PdAu2Ga8 [C2/m, monoclinic] / r2SCAN meta-GGA / η of the EFG at Pd: 0.34 / principal component of the electric field gradient at the gold site: 6.35 ×10²¹ V/m² / η of the EFG at Au: 0.99
VNiRuPt [Pmmm] / r2SCAN + SOC / local orbital moment on Ni for spin quantisation along the a axis: 0.028 Bohr magnetons / local orbital moment on Ru for spin quantisation along the a axis: 0.056 Bohr magnetons / local orbital moment on Pt for spin quantisation along the a axis: 0.036 Bohr magnetons / V orbital moment for magnetization along the b axis: -0.013 Bohr magnetons / Ni orbital moment for magnetization along the b axis: 0.026 Bohr magnetons
GaAl2N3 [Cc], interstitial N / r2SCAN with HSE06 band edges (remark: further charges may be stable) / ZPL energy for hole capture by the 0 charge state: 2.30 eV
film of rhombohedral LaAlO3(01-12) on Ta3I7(001) / r2SCAN+rVV10 / W_sep: 0.27 J m-2 / interfacial dipole energy: -0.86 eV